DFT results

When RhZn in Pm-3m, #221 is calculated with PET-OMAD-S (machine-learned potential), the Hill shear modulus is 81.41 GPa, the Hill-averaged Young's modulus is 213.7 GPa, the single-crystal elastic constant C11 is 254.3 GPa, the single-crystal elastic constant C12 is 157.1 GPa, the single-crystal elastic constant C44 is 115.1 GPa and the Poisson's ratio (Voigt–Reuss–Hill average) is 0.312.